With r²SCAN on HSE06 geometries, we obtain for O on C's site next to S on C's site in C in Fd-3m (charge +1, spin 1/2, about Cs symmetry, nucleus: O with 2 C at 1.39 Å, part of the defect, 2.02 Å from the atom with the most spin) (remark: in a test radical the isotropic part was over 25% off the all-electron value) an a_iso(¹⁷O) of -156 MHz and a ¹⁷O dipolar hyperfine coupling T (A∥ = a_iso + 2T) of -11.9 MHz.
With r²SCAN ΔSCF, we obtain for a hydroxyl's O at interstitial H (charge +1) in amorphous oxide of In and Ga in the atomic ratio 1:1 (remark: a learned potential made the glass; without the cell's charged background, about 0.2 eV higher per unit of positive charge; some sites include a lasting rearrangement of the glass) a ΔEB(O 1s) relative to the O average in the defect-free film (mean of 32 sites) of 1.36 eV, an O 1s chemical shift with respect to the average O 1s binding energy in the defect-free film, lowest of 32 sites of 0.53 eV, a ΔBE(O 1s) relative to the O mean in the defect-free film (max of 32 sites) of 2.12 eV, a site-averaged O 1s CLS in 2-fold indium coordination (5 sites, site BE minus mean O BE in the defect-free film) of 1.09 eV, an O 1s XPS binding energy shift from the oxygen average of the defect-free film, mean of the 9 sites coordinated to 2 In and 1 Ga of 1.43 eV and a site-averaged O 1s CLS in 3-fold indium coordination (5 sites, site BE minus mean O BE in the defect-free film) of 1.47 eV.
Calculations on the first activated complex formed as H3PO4 splits the silicon–oxygen bond of Si(OH)3-OSiH3 (a cluster mimicking SiO2) in aqueous solution (no further explicit waters, etchant at 1 mol/L, associative path; at this point: Si-O forms and H transfer) with ωB97M-V/SMD//B3LYP-D4 yield a Si–O(leaving group) Wiberg bond index of 0.51, an IAO net charge q(Si) of the central atom of 1.89 e, a partial charge on the leaving oxygen from intrinsic atomic orbital analysis of -0.87 e and a WBI(Si–O, forming) of 0.45.
With r²SCAN on HSE06 geometries, we obtain for a titanium dopant on a hafnium site (Ti_{Hf}) in HfSiO4 in I4_1/amd (charge +1, spin 1/2, about C1 symmetry, nucleus: Ti with 7 O at 1.93 to 2.23 Å, part of the defect, 2.82 Å from the atom with the most spin) (remark: transition-metal guests' couplings missed their lab check; in a test radical the isotropic part was over 25% off the all-electron value) an isotropic hyperfine parameter a for ⁴⁷Ti of 1.24 MHz and an axial component of the ⁴⁷Ti hyperfine tensor, (A∥ − a_iso)/2 of -0.12 MHz.
With rev-vdW-DF2 with HSE06 band edges, we obtain for a nickel dopant on a bismuth site (Ni_{Bi}) in rhombohedral Bi2Se3 (atoms exchanged with reservoirs of the pure elements) (remark: not checked against measurements) an E_form (EF at midgap) of 1.60 eV and a favoured charge state with the Fermi energy at the middle of the band gap of -1 e.
Calculations on the reaction Si-H* + InMe3 → Si-InMe2* + CH4 (ligand exchange on a hydrogen-ended surface) on H-terminated Si0.5Ge0.5(100)-(2×1) with one H per dimer atom (1.22 nm² surface cell) with r²SCAN+rVV10 (remark: one random arrangement of the alloy) yield a d(H–C) at the TS (bond formed) of 1.61 angstrom, a d(In–Si) at the TS (bond formed) of 2.95 angstrom, a TS bond length of the Si–H bond that is cleaved of 1.81 angstrom, a TS bond length of the In–C bond that is cleaved of 2.39 angstrom and a lower bound on the imaginary frequency of the transition state of 1147 cm-1.
With HSE06 on r²SCAN geometries, we obtain for an O atom (bonded to 3 Ga; 2.32 Å from the defect) at interstitial H (charge +1; as a hydroxyl; nearest metals Ga at 2.4 Å, Ga at 2.4 Å, Ga at 2.7 Å, In at 3.1 Å and Ga at 3.1 Å) in amorphous phase of In-Ga-Zn-O with 1:4:1 cation stoichiometry (remark: such values missed their lab check; a learned potential made the glass) a C_Q(¹⁷O) of 4.55 MHz.
Calculations on Si-C bond cleavage of the Si(OH)3-C2H5 cluster by the HF2⁻ anion in aqueous solution (pristine or plasma-exposed low-k film model) (3 additional explicit water molecules, 1 M etchant, associative mechanism) with DLPNO-CCSD(T)/CBS//B3LYP-D4 plus ωB97M-V/SMD solvation (remark: this method missed its lab check) yield a ΔG of the reactant complex vs. separated reactants (25 °C) of 11.4 kJ mol⁻¹, a Gibbs free energy of the first transition state (Si-F bond formation) relative to the separated reactants at 25 °C of 67.4 kJ mol⁻¹, a G(adduct intermediate) − G(separated reactants) at 25 °C of 49.0 kJ mol⁻¹, a free energy of the second transition state (Si–C bond breaking and hydrogen transfer) relative to the isolated reactants at 25 °C of 162.5 kJ mol⁻¹ and a free energy of the product complex with respect to the isolated reactants at 25 °C of -101.5 kJ mol⁻¹.
Calculations on a Zn atom (bonded to 5 O; to 4 O without the defect; 3.43 Å from the defect) at interstitial H (charge +1; as a hydroxyl; nearest metals Ga at 2.4 Å, Ga at 2.8 Å, Ga at 2.8 Å, Zn at 2.8 Å and Ga at 2.9 Å) in amorphous phase of In-Ga-Zn-O with 1:2:1 cation stoichiometry with r2SCAN meta-GGA (remark: such values missed their lab check; a learned potential made the glass; includes a lasting rearrangement of the glass) yield a ⁶⁷Zn C_Q of 26.8 MHz and a quadrupolar asymmetry of 0.31.
With HSE06-D3//r²SCAN+rVV10, we obtain for AlMe2(OiPr) adsorbed on aminated monoclinic HfO2(001), with 3.8 bridging NH2 and 3.8 bridging OH per nm² (molecular adsorption, coverage 0.95 nm⁻²) (remark: not checked against measurements; counts from the monomer, though the vapour can be largely dimers; the surface is metastable, as it has a lower form) an E_ads (negative for stable adsorption) of -2.59 eV.
With RPBE//rev-vdW-DF2, we obtain for MoO2Br2* → MoO2Br* + Br* on Mo(110) precovered with 10.7 CO/nm² (surface cell area 1.12 nm²) (remark: the saddle has no imaginary mode on a rigid slab) a transition-state energy relative to that on the clean surface, both referenced to the gas phase of 5.84 eV.
With PBEsol on rescaled r²SCAN geometries, we obtain for a free-standing 1.13 nm thick (11-20) film of MoP in P-6m2 (7 atomic layers, with 5.6 H atoms/nm² adsorbed in an ordered layer on the top face, 300 K, current along [0001]) (remark: not checked against measurements; functionals differ widely on its moments) a ballistic Landauer conductance per width of 7.36 G₀/nm, a ballistic conductance per unit cross-sectional area of 0.507 ×10¹⁵ S/m², a bulk-normalized ballistic conductance per area of 0.669, a conductivity normalised by its bulk value at the same constant τ of 0.259 and a percentage of ballistic conductance carried by majority-spin electrons of 54 %.
With r2SCAN meta-GGA, we obtain for a Zn atom (bonded to 5 O; 3.93 Å from the defect) at interstitial H (charge -1; as H on metal; nearest metals In at 1.8 Å, In at 2.3 Å, In at 2.7 Å, In at 3.0 Å and Ga at 3.2 Å) in amorphous phase of In-Ga-Zn-O with 3:1:1 cation stoichiometry (remark: not checked against measurements; a learned potential made the glass; usually not the lowest form at this charge; without the cell's charged background, about 0.2 eV higher per unit of positive charge; with the core hole its sign may differ) an initial-state Zn 1s binding energy relative to the average for zinc in the defect-free film of 0.17 eV and a Zn 1s BE shift (initial state only, same atom, defective minus pristine) of -0.12 eV.
With r2SCAN meta-GGA, we obtain for GaP (F-43m) with S on 1.56% of the P sites (3.9×10²⁰ cm⁻³) (periodic array of neutral dopants, at the undoped r2SCAN lattice, no spin-orbit coupling) (remark: the same calculation in HSE06 missed its lab check; the sampled k-points may miss some valleys) an εF − εv of 1.976 eV, an electron optical effective mass of 0.396 m_0 and an ωp (unscreened) of 1.16 eV.
With r²SCAN+rVV10//rev-vdW-DF2, we obtain for Zr(CH3)Br3 adsorbed on Al-terminated D023-ZrAl3(110) (remark: the same calculation in rev-vdW-DF2 missed its lab check) a formation energy ΔEf with respect to solid zirconium and gaseous HBr, CH4 and H2 of -6.42 eV.
With ωB97X-D3(BJ), we obtain for the gas-phase abstraction Rh(EtCp)(chd) + Br → Rh(cyclo[C(CHCH3)CHCHCHCH])(chd) + HBr (chd: 1,3-cyclohexadiene) an entropy of reaction at 298 K and 1 bar of 43.5 J/(mol K) and a ΔZPVE from reactants to products of -22.2 kJ mol⁻¹.